Simulation summary

compound & symmetry & case & method & remark & result \\
\hline
hydroxylated anatase TiO2(001), with 4.7 terminal OH per nm² & - & reaction O-TiI3* + H2O → O-TiI2(OH)* + HI (co-reactant's ligand exchange; following O-H* + TiI4 → O-TiI3* + HI; the grafted Ti is bonded to one O and one OH of the surface), 1.28 nm² cell & RPBE//r2SCAN+rVV10 & not checked against measurements & energy of adsorption before reaction, with negative values for bound states -0.28 eV; reaction energy ΔE, separated reactants → separated products -0.04 eV; reaction energy at the most stable site found, from separated reactants to separated products -0.01 eV; reaction energy from separated reactants to adsorbed products, before desorption 0.10 eV; desorption energy E$_{des}$ (gaseous product) -0.15 eV \\
atomic Cl adsorbed on Ni/Si-terminated NiSi(111) precovered with 1.9 Me-amd per nm² & - & 1.54 nm² cell, Me-amd: N,N'-dimethylacetamidinate & optB88-vdW//rev-vdW-DF2 & the same calculation in rev-vdW-DF2 missed its lab check on clean surfaces; the layer rearranges into a higher form than its reference, and a lower one may exist; the search may have missed a lower arrangement of the layer; the clean surface's cell may differ in width & adsorption energy difference from the bare surface (positive if weaker) 0.13 eV \\
C & Fd-3m & Ag on C's site, net spin 2 μB at charge -1 and 1 μB at charge -2 & HSE06 & the spin is unsure; such barriers missed their lab check, and real ones can be far lower & ΔE$_{b}$ for e⁻ capture (Marcus), initial charge state -1 1.35 eV \\
amorphous multicomponent oxide with In, Ga and Zn cations in a mole ratio of 1:2:1 & - & Zn atom (with a share of the trapped electrons; neighbours O at 1.94, 1.97 and 2.04 Å; nearest metal In at 2.66 Å; 1.74 Å from the defect) at an O vacancy (charge 0; the missing O was bonded to 2 In, 1 Ga and 1 Zn; nearest metals Zn at 1.7 Å, In at 2.1 Å, In at 2.1 Å, Ga at 2.5 Å and In at 3.3 Å) & LAK ΔSCF on r2SCAN geometries & not checked against measurements; a learned potential made the glass & ΔE$_{B}$(Zn 2p) with respect to the pristine-film Zn average -0.56 eV \\
conversion of HF and Si(OH)(GeH$_{3}$)$_{3}$ to SiF(GeH$_{3}$)$_{3}$ and H$_{2}$O in an aqueous medium & - & undissociated molecules at 1 mol/L in pure water, no explicit solvent & ωB97M-V/C-PCM//B3LYP-D4 & checked against only a few measurements & reaction free energy at 25 °C -26.6 kJ mol⁻¹ \\
breaking of the Si-N bond by F⁻(aq) in silicon nitride modeled as the cluster Si(NH$_{2}$)$_{3}$-NH$_{2}$ & - & 1 further explicit water, etchant at 1 mol/L, associative path & ωB97M-V/SMD//B3LYP-D4 & this method missed its lab check; with so few waters the separated reactants lie too high, so the etchant seems too reactive & product-complex free energy at 25 °C, referenced to the free reactants -19.8 kJ mol⁻¹ \\
an O vacancy with added 2 F near the interface of amorphous HfO2 on amorphous SiO2 & - & 5.5 Å into the amorphous SiO2 from interface 1 & r²SCAN & one site in one model; shallow levels aren't counted & most stable charge state over the full E$_{F}$ range of the a-HfO$_{2}$ bandgap 0.00 e \\
amino-functionalized (001) facet of monoclinic-phase HfO$_{2}$, carrying 3.8 NH$_{2}$ bridges and 3.8 OH bridges per nm² & - & surface O atom (bonded to Hf, and to Mo of the adsorbate; 0.7 Å above the adsorbate-free surface's top heavy atom) beside reacted MoF6 (split into F5Mo (on O) and F (on Hf)), coverage 0.95 per nm² & r2SCAN+rVV10 & the surface is metastable, as it has a lower form; other products may be lower & length of the O–Hf bond 2.20 Å; O(surface)-Mo(adsorbate) bond distance 1.74 Å \\
amorphous multicomponent oxide with In, Ga and Zn cations in a mole ratio of 2:3:1 & - & O atom (bonded to 3 Ga; to 2 Ga and 1 Zn without the defect; 3.19 Å from the defect) at an O vacancy holding two H (charge +2; as one H on metal and a hydroxyl; the missing O was bonded to 1 In and 2 Ga; nearest metals Ga at 1.9 Å, In at 1.9 Å, Ga at 3.1 Å, Ga at 3.2 Å and Ga at 3.6 Å) & HSE06 on r2SCAN geometries & such values missed their lab check; a learned potential made the glass; includes a lasting rearrangement of the glass; the sign means little, as η is near 1 & ¹⁷O quadrupolar coupling constant C_Q 4.07 MHz \\
gas-phase ligand exchange between TaHF$_{4}$ and AlH$_{3}$ to form TaH$_{2}$F$_{3}$ and AlH$_{2}$F & - & - & collision-limit rate theory on PW6B95-D3(BJ)//ωB97X-D3(BJ) & not checked against measurements; no saddle was found, and the real rate may be far lower; the pair may be trapped as a complex & log10 of an upper limit on the rate constant (cm³ molecule⁻¹ s⁻¹) at 100 °C in the high-pressure limit -9.4; log10 of an upper limit on the rate constant (cm³ molecule⁻¹ s⁻¹) at 200 °C in the high-pressure limit -9.4; log10 of an upper limit on the rate constant (cm³ molecule⁻¹ s⁻¹) at 300 °C in the high-pressure limit -9.3; log10 of an upper limit on the rate constant (cm³ molecule⁻¹ s⁻¹) at 400 °C in the high-pressure limit -9.3 \\
Y-substituted polar orthorhombic HfO$_{2}$ with Y on 6.25% of cation sites and 1.56% of the O sites vacant to compensate it & - & (001) film at +1% biaxial strain, one quasi-random Hf30Y2O63 cell, uniform polarization reversal with the polar and spacer layers swapping roles & r2SCAN+rVV10 & - & mean distance moved by the anions relative to the cations 0.518 Å; path-averaged dynamical charge of the anion -1.91 e \\
the gas-phase dissociative electron attachment e⁻ + CoCp(C2Me2) → Co(C2Me2)⁻ + Cp & - & C2Me2: 2-butyne & B2GP-PLYP-D3(BJ)//ωB97X-D3(BJ) & not checked against measurements; a ground state's spin is unsure; spin-contaminated & thermodynamic energy threshold E$_{thr}$ at 0 K 3.66 eV \\
Si vacancy near the interface between SiO$_{2}$ and relaxed Si$_{0.75}$Ge$_{0.25}$(001) & - & 1.2 Å into the Si0.75Ge0.25 from interface 1, at a site bonded to 1 Ge + 1 O + 2 Si & HISS & one site in one model; includes a wider rearrangement of the stack; the carrier is trapped on other atoms nearby; its rebonding leaves an atom further out short of a bond; the same calculation in HSE06 missed its lab check & effective electron correlation energy, U_eff, of the defect in charge state +1 1.61 eV \\
gaseous ZnH(SiH3) & - & name: hydrido(silyl)zinc & G0W0@ωB97X-D3(BJ)//ωB97X-D3(BJ) & not checked against measurements & binding energy of occupied level 2 counted down from the HOMO, degenerate levels counted once 12.2 eV; binding energy of occupied level 3 counted down from the HOMO, degenerate levels counted once 12.4 eV; binding energy of occupied level 4 counted down from the HOMO, degenerate levels counted once 17.1 eV; binding energy of occupied level 5 counted down from the HOMO, degenerate levels counted once 17.3 eV; binding energy of occupied level 6 counted down from the HOMO, degenerate levels counted once 17.9 eV \\
In$_{2}$O$_{3}$ in the amorphous state & - & In atom (bonded to 6 O; 3.51 Å from the defect) at an O vacancy (charge +2; the missing O was bonded to 4 In; nearest metals In at 2.1 Å, In at 2.3 Å, In at 2.6 Å, In at 2.7 Å and In at 3.3 Å) & LAK on r2SCAN geometries & such values missed their lab check, which had only other elements; a learned potential made the glass & ¹¹⁵In C_Q 146 MHz \\
amorphous InGaZnO4 of low density (5.53 g/cm³) & - & O atom (bonded to 2 In and 1 Ga; 2.57 Å from the defect) at an O vacancy with one H 2.6 Å away (charge -1; as H on metal; the missing O was bonded to 2 In and 1 Zn; the metals nearest to the vacant site are In at 1.5 Å, In at 1.9 Å, Zn at 3.3 Å, Zn at 3.4 Å and Zn at 3.5 Å) & r²SCAN & such values missed their lab check; a learned potential made the glass; the structure isn't a minimum in HSE06; metals trap two of the electrons, and in HSE06 such forms are almost never as stable as charge +1 & ¹⁷O quadrupolar coupling constant C_Q 5.74 MHz; electric field gradient asymmetry parameter 0.12 \\
MgO (magnesium oxide) & - & Sn interstitial, in the lowest form on its migration path & HSE06 & not checked against measurements & relaxation volume at charge +2, Fermi level at the top of the valence band 38.6 Å³; relaxation volume for q = +2, E$_{F}$ at the CBM 59.3 Å³ \\
freestanding Hf$_{0.5}$Zr$_{0.5}$O$_{2}$ membrane with (100) faces and 8 cation layers, derived from the tetragonal P42/nmc polymorph & - & indexed on a 3.6 × 3.6 × 5.2 Å cell, Hf and Zr in alternate planes, with 1 HCl taken up on each face per 37 Å² cell & LDA on r2SCAN+rVV10 geometries & not checked against measurements; sensitive to the arrangement of H & absolute electrostatic potential energy difference between the vacuum regions on either side of the slab 0.00 eV \\
a-In-Ga-O (cation ratio In:Ga = 3:1) & - & O atom (neighbours Ga at 1.83 Å (which has 5 O), Ga at 1.99 Å (6 O), In at 2.14 Å (5 O), In at 2.36 Å (5 O); 2.85 Å from the defect) at an O vacancy (charge 0; the missing O was bonded to 4 In; nearest metals In at 1.7 Å, In at 2.3 Å, In at 2.6 Å, In at 2.7 Å and Ga at 2.9 Å), 1 eV broadening, energy scale calibrated to ZnO's measured peak & r2SCAN with half a core hole & such values missed their lab check; a learned potential made the glass; it may ionize in a larger cell & O K-edge XANES onset energy at σ = 0.25 Mb 531.93 eV; O K-edge XAS centroid (528–548 eV) 539.00 eV; energy position of peak 1 of 3 in the O K-edge X-ray absorption near-edge structure 535.0 eV; energy of the 2nd of 3 maxima in the oxygen K-edge X-ray absorption spectrum 537.5 eV; position of the 3rd of 3 oxygen K-edge X-ray absorption peaks 541.5 eV \\
reaction 1/2 [Cu(Me-amd)]2(g) + 7/6 [AlI3]2(g) + 7/2 H2(g) → CuAl2(s) + 1/3 AlH2(Me-amd)(g) + 2/3 CH3CHNCH3(g) + 2/3 HCN(g) + 7 HI(g) & - & Me-amd: N,N'-dimethylacetamidinate & r2SCAN+rVV10//rev-vdW-DF2 & this method missed its lab check, putting depositions too far uphill & reaction energy (electronic) 8.03 eV; reaction free energy ΔG(T = 200 °C, p$_{i}$ = 1 bar for each gas) 4.93 eV; reaction free energy ΔG(T = 300 °C, p$_{i}$ = 1 bar for each gas) 4.37 eV; reaction free energy ΔG(T = 400 °C, p$_{i}$ = 1 bar for each gas) 3.82 eV \\
Br/Si(111) at a coverage of one Br on every top-layer Si atom & - & etch step (*Si)3SiBr + HF(g) → (*Si)2SiBrF + *SiH (HF breaking the Si-Si back bond), 1.15 nm² cell & rev-vdW-DF2//r2SCAN+rVV10 & not checked against measurements; other bonds change too; the product probably lies well above its usual form & ΔE$_{rxn}$ from isolated reactants to product 0.86 eV \\
AlN (aluminum nitride) & - & Al antisite on the N site, net spin 1 μB at charge -1 and 0 μB at charge -2 & HISS & such barriers missed their lab check, and real ones can be far lower & classical electron trapping barrier from configuration-coordinate potential energy curves, defect charge -1 before capture 0.17 eV; ΔE$_{b}$ for e⁻ capture (Marcus), initial charge state -1 0.15 eV \\
Co_4 on clean α-MoO$_{3}$(010) & - & unreacted with the surface & HSE06+D3(BJ)//r2SCAN+rVV10 & the same calculation in r2SCAN+rVV10 missed its lab check; may include a change of the surface itself; an atom lies within the surface; the program warned about an electronic state; the flat form isn't level & E$_{upright}$/heaped − E$_{flat}$ -0.05 eV \\
the reaction WCl6* → WCl5* + Cl* on Si-terminated tetragonal WSi2(112) precovered with 4.8 CH3 per nm² & - & 1.24 nm² cell & RPBE//rev-vdW-DF2 & this method puts whole depositions too far uphill; includes a transfer of charge that depends on the cell, and is probably overstated; an adsorbed state may be short-lived & surface reaction energy ΔE, each adsorbate in its own cell 0.24 eV \\